Computed values

wurtzite aluminum nitride [P6_3mc, #186], +1% uniaxial deformation along [11-20] / HSE06@PBE / calculated smallest direct gap: 5.311 eV; vs experimental value: unstrained AlN (2H, P63mc): band gap = 6.2 eV (300 K)